Relaxed structures from a DFT study of an O vacancy near the interface of HfO2 on GaN(0001)

They can include metastable forms and reference structures, such as a clean host or a free molecule. Learned potentials proposed many of the starting structures, and made any amorphous part.

A periodic cell (Ga150H8Hf72N150O145), relaxed in HSE06:
525
Lattice="11.037 11.47 0 -11.92 11.47 0 0.3635 -0.1144 23.3649" pbc="T T T"
N -2.53 2.604 0.085
N 2.566 3.984 0.122
N -6.584 6.39 0.098
N 4.888 6.394 0.135
N -1.23 7.874 0.097
N -10.48 10.261 0.111
N 0.992 10.257 0.118
N -5.199 11.904 0.091
N 6.281 11.893 0.087
N -2.966 14.08 0.095
N 5.338 14.847 0.082
N -6.145 14.862 0.088
N 2.132 15.448 0.12
N 1.413 18.506 0.147
N -1.661 19.343 0.093
N 0.574 1.599 0.191
N -0.504 4.725 0.155
N 1.836 7.027 0.157
N 7.002 8.637 0.209
N -4.477 8.658 0.192
N 4.165 9.348 0.222
N -7.309 9.37 0.205
N 0.133 13.067 0.194
N -0.94 16.196 0.161
N -3.472 5.644 0.267
N -2.146 10.935 0.336
N 9.334 10.929 0.329
N -3.908 17.112 0.274
N -8.251 12.462 0.374
N 3.225 12.451 0.364
Ga 4.37 4.579 0.73
Ga 0.551 8.432 0.704
Ga -2.658 9.084 0.724
Ga 3.935 16.045 0.72
Ga 0.122 19.903 0.699
Ga -3.095 20.547 0.72
Ga -0.748 2.915 0.824
Ga -3.933 3.793 0.778
Ga 1.257 5.264 0.81
Ga -1.647 6.113 0.827
Ga -5.639 10.088 0.847
Ga 5.842 10.079 0.846
Ga -8.678 10.609 0.768
Ga 2.795 10.6 0.768
Ga -3.432 12.324 0.793
Ga 8.044 12.317 0.79
Ga -1.183 14.388 0.831
Ga -4.373 15.265 0.785
Ga 0.827 16.74 0.798
Ga -2.081 17.583 0.827
Ga -4.857 6.875 0.92
Ga -7.898 7.625 0.875
Ga 3.551 7.613 0.905
Ga -6.528 13.11 0.876
Ga 4.95 13.098 0.871
Ga -9.674 13.679 0.908
Ga 1.808 13.676 0.904
Ga -11.811 11.393 0.986
Ga -0.334 11.394 0.994
Ga -5.286 18.333 0.952
N 4.443 4.58 2.728
N 0.513 8.396 2.71
N -2.595 9.14 2.725
N 4.005 16.05 2.72
N 0.075 19.868 2.704
N -3.035 20.608 2.723
N -0.802 3.006 2.793
N -3.903 3.819 2.752
N 1.355 5.321 2.771
N -1.702 6.106 2.781
N -4.813 6.864 2.831
N -7.894 7.629 2.809
N 3.577 7.625 2.829
N -5.65 9.983 2.799
N 5.827 9.978 2.799
N -8.747 10.673 2.761
N 2.73 10.67 2.762
N -3.45 12.238 2.758
N 8.028 12.236 2.755
N -6.539 13.018 2.808
N 4.939 13.013 2.803
N -9.651 13.733 2.841
N 1.83 13.732 2.838
N -1.24 14.477 2.798
N -4.344 15.29 2.759
N 0.918 16.793 2.763
N -2.141 17.576 2.782
N -0.373 11.419 2.889
N -5.254 18.329 2.854
N -0.814 22.889 2.883
Ga -2.577 2.54 3.41
Ga 2.696 4.064 3.409
Ga -0.397 4.805 3.414
Ga -3.462 5.595 3.421
Ga 4.889 6.339 3.433
Ga 1.794 7.109 3.404
Ga -1.254 7.899 3.382
Ga -4.347 8.669 3.407
Ga 7.134 8.669 3.411
Ga -7.419 9.423 3.402
Ga 4.058 9.423 3.408
Ga -10.495 10.143 3.423
Ga 0.983 10.142 3.427
Ga -2.168 10.916 3.413
Ga 9.311 10.915 3.41
Ga -5.206 11.749 3.43
Ga 6.272 11.746 3.428
Ga -8.309 12.454 3.409
Ga 3.17 12.452 3.409
Ga -3.016 14.011 3.413
Ga -6.123 14.811 3.398
Ga 5.356 14.809 3.392
Ga 2.257 15.535 3.402
Ga -0.832 16.278 3.412
Ga -3.897 17.063 3.431
Ga 4.45 17.812 3.42
Ga 1.363 18.581 3.39
Ga -1.691 19.369 3.38
Ga 0.504 1.751 3.465
Ga 0.065 13.222 3.467
N 5.365 14.781 5.348
N 0.499 1.763 5.405
N 2.707 4.067 5.368
N -0.388 4.819 5.378
N -3.466 5.596 5.375
N 4.912 6.356 5.379
N 1.813 7.113 5.368
N -1.262 7.887 5.354
N -4.346 8.65 5.365
N 7.134 8.65 5.369
N -7.429 9.407 5.361
N 4.049 9.407 5.365
N 0.956 10.16 5.382
N -2.152 10.928 5.368
N 9.327 10.928 5.365
N -5.215 11.712 5.372
N 6.263 11.711 5.371
N -8.315 12.462 5.361
N 3.163 12.46 5.36
N 0.059 13.233 5.407
N -3.019 14 5.377
N 8.459 13.999 5.374
N -6.113 14.783 5.354
N 2.267 15.537 5.363
N -0.826 16.29 5.376
N -3.905 17.065 5.383
N 4.472 17.826 5.369
N 1.375 18.584 5.358
N -1.701 19.358 5.353
N 0.515 21.631 5.379
Ga 2.278 2.27 5.982
Ga -0.819 3.043 6.032
Ga 4.476 4.575 5.994
Ga 1.376 5.333 6.009
Ga -1.7 6.107 6.008
Ga -4.799 6.873 6.003
Ga 6.681 6.873 6.007
Ga 3.582 7.63 6
Ga 0.494 8.383 6.018
Ga -2.586 9.151 6.02
Ga 8.894 9.151 6.02
Ga -5.668 9.922 5.998
Ga 5.811 9.922 6
Ga -8.754 10.676 5.994
Ga 2.724 10.676 5.997
Ga -0.383 11.437 5.997
Ga 11.096 11.437 5.994
Ga -3.455 12.21 6.014
Ga 8.023 12.21 6.012
Ga -6.546 12.984 5.971
Ga 4.933 12.984 5.969
Ga 1.838 13.741 5.981
Ga -1.258 14.515 6.032
Ga -4.344 15.277 5.997
Ga 7.134 15.278 5.992
Ga 4.036 16.045 5.987
Ga 0.938 16.805 6.003
Ga -2.137 17.578 6.009
Ga 3.143 19.1 5.994
Ga 0.056 19.852 6.012
N 2.28 2.269 7.927
N 4.488 4.572 7.937
N -5.675 9.912 7.948
N -8.76 10.677 7.942
N 2.717 10.677 7.945
N 11.095 11.453 7.948
N -6.536 12.965 7.911
N 4.943 12.965 7.91
N 1.839 13.739 7.927
N -4.335 15.27 7.95
N 7.143 15.27 7.946
N 4.048 16.042 7.931
N -0.809 3.047 8.006
N 1.379 5.333 7.977
N -1.704 6.103 7.973
N -4.803 6.874 7.965
N 6.676 6.875 7.969
N 3.579 7.627 7.963
N 0.486 8.383 7.976
N -2.587 9.156 7.979
N 8.892 9.156 7.978
N 5.803 9.911 7.95
N -0.384 11.453 7.95
N -3.453 12.194 7.968
N 8.025 12.194 7.966
N -1.25 14.517 8.006
N 0.939 16.804 7.972
N -2.144 17.573 7.973
N 3.138 19.097 7.957
N 0.046 19.853 7.972
Ga 2.727 4.048 8.544
Ga -8.301 12.47 8.535
Ga 3.178 12.47 8.536
Ga -6.114 14.744 8.534
Ga 5.365 14.744 8.531
Ga 2.287 15.519 8.54
Ga 0.532 1.75 8.59
Ga -0.386 4.847 8.636
Ga -3.477 5.595 8.581
Ga 4.906 6.356 8.594
Ga 1.818 7.121 8.606
Ga -1.284 7.882 8.642
Ga -4.353 8.661 8.631
Ga 7.126 8.661 8.633
Ga -7.434 9.409 8.591
Ga 4.044 9.409 8.595
Ga 0.941 10.182 8.563
Ga -2.125 10.928 8.636
Ga 9.354 10.928 8.634
Ga -5.229 11.686 8.583
Ga 6.249 11.686 8.582
Ga 0.091 13.22 8.591
Ga -3.029 13.975 8.581
Ga 8.449 13.975 8.58
Ga -0.826 16.317 8.634
Ga -3.918 17.066 8.582
Ga 4.464 17.826 8.59
Ga 1.378 18.591 8.601
Ga -1.724 19.352 8.64
Ga 0.5 21.653 8.559
N 2.761 4.035 10.481
N -3.501 5.585 10.532
N -7.449 9.414 10.548
N 0.935 10.195 10.498
N -5.222 11.668 10.529
N 6.257 11.668 10.528
N -8.278 12.477 10.46
N 3.2 12.476 10.461
N -6.107 14.722 10.46
N 5.372 14.722 10.459
N 2.32 15.505 10.477
N -3.942 17.056 10.533
N 0.495 21.666 10.494
N 0.565 1.762 10.564
N -0.377 4.854 10.647
N 4.878 6.353 10.561
N 1.797 7.115 10.589
N -1.291 7.879 10.601
N -4.365 8.673 10.585
N 7.114 8.673 10.586
N 4.028 9.414 10.551
N -2.101 10.934 10.6
N 9.378 10.934 10.598
N 0.122 13.232 10.566
N -3.03 13.951 10.553
N 8.449 13.951 10.552
N -0.818 16.324 10.645
N 4.437 17.823 10.557
N 1.356 18.585 10.584
N -1.732 19.349 10.598
Ga -4.373 15.253 11.05
Ga 7.106 15.253 11.05
Ga 2.368 2.265 11.123
Ga -0.806 3.025 11.067
Ga 4.523 4.526 11.116
Ga 1.465 5.277 11.13
Ga -4.813 6.89 11.143
Ga 6.666 6.89 11.147
Ga 0.468 8.447 11.119
Ga -8.772 10.716 11.08
Ga 2.705 10.716 11.084
Ga 1.926 13.736 11.121
Ga -1.249 14.496 11.067
Ga 4.082 15.996 11.112
Ga 1.024 16.748 11.126
Ga 0.027 19.918 11.113
Ga 3.564 7.653 11.19
Ga 11.138 11.447 11.246
Ga -3.48 12.136 11.162
Ga 7.999 12.136 11.16
Ga -6.526 12.958 11.16
Ga 4.953 12.958 11.16
Ga 3.123 19.123 11.185
Ga -1.778 6.12 11.295
Ga -2.602 9.157 11.335
Ga 8.878 9.157 11.334
Ga -5.708 9.936 11.266
Ga 5.771 9.936 11.265
Ga -0.342 11.446 11.25
Ga -2.219 17.591 11.292
O -0.884 2.78 12.916
O 2.052 5.265 12.943
H -2.628 9.249 12.89
H 8.854 9.25 12.889
O -8.975 11.022 12.864
O 2.498 11.021 12.868
O -1.329 14.254 12.917
O -4.411 15.144 12.919
O 7.071 15.146 12.921
O -7.128 15.688 12.943
O 4.348 15.688 12.939
O 1.61 16.735 12.939
O 2.498 2.388 13.018
O -5.075 6.884 12.985
O 6.404 6.881 12.989
O 0.633 8.623 12.993
O -6.556 12.736 12.962
O 4.922 12.734 12.962
O 2.053 13.858 13.016
O 0.193 20.095 12.985
O 0.335 0.077 13.117
O -2.211 6.242 13.069
O 3.392 7.857 13.076
O -5.828 9.913 13.128
O 5.648 9.913 13.126
O -0.112 11.546 13.123
O -3.615 12.074 13.087
O 7.864 12.073 13.084
O -2.655 17.713 13.066
O 2.951 19.329 13.071
Hf 1.532 7.042 13.894
Hf -3.111 13.934 13.895
Hf 8.372 13.931 13.893
Hf 1.091 18.514 13.885
Hf 0.692 1.923 13.981
Hf 0.25 13.396 13.976
Hf -5.054 5.088 14.085
Hf -5.494 16.554 14.09
Hf -6.341 8.029 14.18
Hf 5.136 8.025 14.185
Hf -8.003 12.289 14.168
Hf 3.475 12.287 14.168
Hf 3.331 4.333 14.331
Hf -10.251 10.197 14.332
Hf 1.224 10.195 14.34
Hf 2.89 15.806 14.329
O 4.7 6.024 14.617
Hf -4.601 11.08 14.616
Hf 6.875 11.076 14.609
O 4.258 17.496 14.611
O -0.039 5.983 14.689
O -0.484 17.46 14.685
O -2.478 4.086 15.046
Hf -2.049 6.183 15.006
O -4.669 9.002 14.992
O 6.801 9.004 14.991
O -2.943 15.565 15.044
Hf -2.495 17.658 15.002
O -10.044 12.273 15.148
O 1.479 3.408 15.191
O -8.396 10.453 15.168
O 3.075 10.456 15.175
O 1.431 12.28 15.152
O 1.031 14.881 15.187
O -1.021 1.82 15.356
O 2.416 5.903 15.42
O -1.465 13.305 15.359
O 3.527 13.991 15.448
O 1.972 17.379 15.413
O 1.446 8.283 15.472
O -4.181 13.172 15.5
O 7.298 13.171 15.495
O -7.95 13.99 15.456
O 1.006 19.756 15.464
O -4.045 6.271 15.554
O -6.352 11.846 15.551
O 5.127 11.842 15.551
O -4.492 17.754 15.563
O -0.144 10.168 15.817
O -5.902 15.546 15.783
O 5.575 15.547 15.775
O -0.597 21.63 15.793
O -2.944 10.734 15.878
O 8.529 10.728 15.874
O -7.194 8.371 16.105
O 4.278 8.373 16.112
O -1.797 7.939 16.232
O -2.238 19.41 16.227
Hf 0.694 4.941 16.328
Hf 0.252 16.417 16.32
Hf -3.649 8.867 16.671
Hf 7.829 8.861 16.67
Hf 10.272 11.643 16.676
Hf -1.208 11.654 16.678
Hf -5.906 13.679 16.71
Hf 5.581 13.684 16.696
O -1.944 16.741 16.85
Hf -2.102 3.134 16.892
O -1.497 5.267 16.859
Hf -7.288 10.373 16.858
Hf 4.185 10.375 16.865
Hf -2.549 14.611 16.89
Hf 2.971 7.113 17.007
Hf -9.394 13.67 17.041
Hf 2.088 13.675 17.031
Hf 2.54 18.579 17.002
Hf -0.006 8.576 17.181
O 6.221 10.148 17.162
O -5.247 10.166 17.156
Hf -0.442 20.046 17.161
O 4.647 5.85 17.322
O 1.994 15.802 17.337
O 4.203 17.318 17.315
O 2.428 4.33 17.359
Hf -4.806 5.454 17.412
Hf -5.25 16.922 17.414
O 0.756 6.597 17.475
O 0.317 18.067 17.476
O 0.844 1.199 17.552
O -0.107 3.593 17.603
O 0.402 12.687 17.558
O -4.379 14.91 17.576
O 7.102 14.913 17.569
O -0.557 15.096 17.627
O -8.374 11.966 17.717
O 3.104 11.981 17.719
O -4.581 7.492 17.873
O 6.905 7.49 17.899
O 2.061 8.893 17.867
O 1.629 20.364 17.851
O -2.118 12.92 18.029
O 9.361 12.905 18.031
O -7.504 14.275 18.11
O 3.977 14.28 18.105
O -0.91 10.193 18.183
O -1.294 21.658 18.183
O -5.818 12.368 18.37
O 5.681 12.385 18.354
O -3.342 9.534 18.733
O 8.194 9.562 18.68
Hf 3.821 4.715 18.805
O -3.087 5.796 18.825
Hf 3.377 16.182 18.799
O -3.515 17.265 18.825
Hf -1.131 5.628 18.862
O -7.045 9.803 18.855
O 4.41 9.856 18.869
Hf -1.556 17.077 18.857
O 3.06 6.704 19.077
O -0.955 7.651 19.107
O 2.615 18.169 19.078
O -1.415 19.098 19.112
Hf 0.046 2.258 19.194
Hf -5.125 10.529 19.191
Hf 6.379 10.56 19.179
Hf -0.395 13.738 19.201
O -6.056 16.287 19.244
O 5.419 16.301 19.243
O 2.118 2.737 19.34
O 1.664 14.27 19.344
O -1.403 3.724 19.644
Hf -7.598 12.588 19.627
Hf 3.911 12.608 19.618
Hf -3.623 7.601 19.724
Hf -8.639 8.913 19.709
Hf 2.849 8.904 19.724
O -1.854 15.188 19.658
Hf -4.037 19.048 19.729
Hf 9.653 10.463 19.948
Hf -1.848 10.468 19.962
O -0.071 0.553 20.308
O -9.126 10.717 20.341
O -0.524 12.026 20.305
O 6.432 8.906 20.449
O 2.321 10.677 20.382
O -3.572 11.612 20.438
O 7.925 11.628 20.438
O 5.285 11.531 20.748
O -6.377 13.94 20.711
O 5.114 13.971 20.7
O 1.36 5.112 20.804
O -6.207 11.483 20.758
O 1.359 7.887 20.879
O 0.921 16.619 20.865
O 0.952 19.374 20.881
O 3.906 4.687 20.958
O -2.464 8.711 20.986
O 3.467 16.164 20.953
O -2.862 20.183 20.976
O -1.42 5.899 21.067
O -7.425 7.948 21.092
O 4.003 7.91 21.133
O -1.865 17.365 21.067
O -4.637 6.497 21.168
Hf -5.768 15.852 21.154
Hf 5.707 15.878 21.153
O -5.051 17.914 21.186
O -0.749 21.321 21.235
O 0.183 2.838 21.294
Hf -0.64 7.822 21.289
O -0.348 9.862 21.259
O -8.97 12.94 21.335
O 2.502 12.942 21.307
O -0.256 14.315 21.299
O -3.993 14.858 21.281
O 7.491 14.891 21.278
Hf -1.053 19.281 21.285
Hf 2.126 3.333 21.45
Hf 1.687 14.815 21.448
Hf 2.643 6.428 21.455
Hf -4.828 12.788 21.501
Hf 6.665 12.811 21.502
Hf 2.248 17.913 21.452
Hf -10.471 11.402 21.608
Hf 0.992 11.407 21.616
Hf -1.483 3.924 21.677
Hf -1.928 15.393 21.688
Hf -5.671 8.088 22.013
Hf 5.771 8.017 22.083
H -3.197 5.759 22.64
H -1.674 10.822 22.692
H 9.8 10.819 22.685
H 3.531 12.442 22.713
H -7.946 12.454 22.723
H -3.652 17.234 22.65
